First-principles data

r²SCAN predicts that NiPtCu (space group P4/nmm) has a worst-axis resistivity scaling figure of merit ρ$_{0}$ × λ of 11.9 ×10⁻¹⁶ Ω m² and a spin polarization of the current of 44 %. HSE predicts that NpIBrF (space group R3m) has a calculated minimum direct energy gap of 3.27 eV.